InGaZnO$_{4}$ in the amorphous phase, Ga atom (bonded to 5 O; 3.64 Å from the defect) at an O vacancy holding one H (charge +1; as H on metal; the missing O was bonded to 1 In, 1 Ga and 1 Zn; nearest metals Ga at 1.8 Å, Zn at 2.1 Å, In at 2.4 Å, Zn at 3.0 Å and Ga at 3.5 Å) by r2SCAN (remark: such values missed their lab check; a learned potential made the glass; includes a lasting rearrangement of the glass) → NQCC C_Q for Ga-71 -13.4 MHz, quadrupolar asymmetry parameter η$_{Q}$ 0.07